Computed values

Within HSE06 hybrid DFT, Cs1 Na1 O4 Os1 (#82) (on the lattice of RbNaOsO4) is found to have a lowest zone-center optical phonon frequency (negative if imaginary) of 77.14 cm-1.
Al2 C2 Sr1 (#164) was studied in r2SCAN meta-GGA, where its lowest zone-center optical phonon frequency (negative if imaginary) equals 144.9 cm-1, its orientation-averaged phonon thermal conductivity at 300 K equals 21.29 W m⁻¹ K⁻¹, its lattice contribution to the thermal conductivity normal to the c axis at 300 K equals 24.61 W m⁻¹ K⁻¹, its c-axis phonon thermal conductivity κph at T = 300 K equals 14.64 W m⁻¹ K⁻¹ and its Tr(κL)/3 at 300 K with zero isotopic mass variance equals 21.48 W m⁻¹ K⁻¹.
gamma-FeSi2 (+0.5% biaxial strain in the (111) plane) was studied in DFT (PBEsol), where its lowest zone-center optical phonon frequency (negative if imaginary) equals 307.1 cm-1.
Within SevenNet-l3i5 (machine-learned potential), Lu3 O7 Ta1 (#20) (on the lattice of La3TaO7) is found to have a lowest zone-center optical phonon frequency (negative if imaginary) of -80.28 cm-1.
Within DFT (PBEsol), MoCoRh5In (Pmmm) is found to have a lowest zone-center optical phonon frequency (negative if imaginary) of 121.2 cm-1.
Within MACE-MPA-0 (machine-learned potential), Sr10MgCd (I4/mmm) (on the lattice of Ca10MgCd) is found to have a lowest zone-center optical phonon frequency (negative if imaginary) of 44.01 cm-1.
Within HSE06 hybrid DFT, Cd1 O4 Sc2 (#111) (on the lattice of CdGa2O4) (remark: doubtful: two programs disagree under PBEsol) is found to have a lowest zone-center optical phonon frequency (negative if imaginary) of 48.01 cm-1.
YCdGa (P63mc) (at 4 GPa) was studied in r2SCAN meta-GGA, where its lowest zone-center optical phonon frequency (negative if imaginary) equals 102.8 cm-1.
CaBePH (P3m1) was studied in MACE-MPA-0 (machine-learned potential), where its lowest zone-center optical phonon frequency (negative if imaginary) equals 199.8 cm-1.
N4 Ru1 Ta3 (#164) was studied in PET-MAD-S 1.6 (machine-learned potential), where its lowest zone-center optical phonon frequency (negative if imaginary) equals 99.27 cm-1.
NaK3TiS4 (P-43m) (on the lattice of NaAg3TiS4) was studied in DFT (PBEsol), where its lowest zone-center optical phonon frequency (negative if imaginary) equals -165.0 cm-1 and its extraordinary minus ordinary refractive index equals 0.000.
Ba1 Li2 Sb2 Sr1 (#164) (on the lattice of Li2BaCaSb2) was studied in HSE06 hybrid DFT, where its lowest zone-center optical phonon frequency (negative if imaginary) equals 75.09 cm-1.
Within HSE06 hybrid DFT, Ge4 Ni2 Pd1 (#166) is found to have a lowest zone-center optical phonon frequency (negative if imaginary) of 78.43 cm-1.
N1 V1 Zr1 (#156) was studied in DFT (PBEsol), where its lowest zone-center optical phonon frequency (negative if imaginary) equals 156.9 cm-1, its phonon-induced electrical resistivity parallel to the basal plane at 300 K equals 53.39 uOhm cm, its phonon-limited resistivity along the c axis at 300 K equals 42.16 uOhm cm, its electron-phonon mass enhancement parameter λ equals 0.239 and its mean free path of electrons at 300 K equals 5.549 nm.
Al7 Nb1 (#10) was studied in PET-OMAD-S (machine-learned potential), where its lowest zone-center optical phonon frequency (negative if imaginary) equals 95.37 cm-1.
PtMnS4 (P2/m) was studied in rVV10 (remark: not the ground state), where its lowest zone-center optical phonon frequency (negative if imaginary) equals 109.6 cm-1.
Within r²SCAN+D3(BJ), Al1 Ga1 Sr2 (#160) (remark: doubtful: differences from other cells or methods may come from unequal k-meshes, smearings or other settings) is found to have a lowest zone-center optical phonon frequency (negative if imaginary) of 76.11 cm-1.
Within HISS, Cl1 Cs1 F6 (#166) is found to have a lowest zone-center optical phonon frequency (negative if imaginary) of -138.7 cm-1.
Within Stillinger-Weber (force field), Cd2Hg2ZnTe5 (Imm2) is found to have a lowest zone-center optical phonon frequency (negative if imaginary) of 32.56 cm-1.
O2 Pb1 (#87) (-1.5% uniaxial strain along [110]) was studied in DFT (PBEsol), where its lowest zone-center optical phonon frequency (negative if imaginary) equals 46.48 cm-1.
Within HSE06 hybrid DFT, chalcopyrite CuInS2 (I-42d) (+2% biaxial strain in the (001) plane) is found to have a lowest zone-center optical phonon frequency (negative if imaginary) of 70.50 cm-1.
Within r2SCAN meta-GGA, titanite-type CaGe2O5 (#15) (-1% biaxial strain in the (001) plane) is found to have a lowest zone-center optical phonon frequency (negative if imaginary) of 78.71 cm-1, an average high-frequency dielectric constant of 3.533 and a directionally averaged long-wavelength refractive index of 1.879.
Nb5 S6 Ta1 (#162) (+3% biaxial strain in the (0001) plane) was studied in r2SCAN meta-GGA, where its lowest zone-center optical phonon frequency (negative if imaginary) equals 57.28 cm-1.
Mg1 O8 Sb4 (#2) was studied in HSE06 hybrid DFT, where its lowest zone-center optical phonon frequency (negative if imaginary) equals -169.6 cm-1.